Mn3Sn2 [Pnma, no. 62], -0.75% biaxial strain in the (001) plane by hybrid DFT (HSE06) (remark: doubtful) => energy relative to the unstrained cell 0.921 meV/atom, mean in-plane stress, positive in tension -0.882 GPa
Zn2GaMg [Pmma], -1% uniaxial strain along [001] by MACE-MPA-0 (machine-learned potential) => energy relative to the unstrained cell 0.253 meV/atom, uniaxial stress, positive in tension -0.467 GPa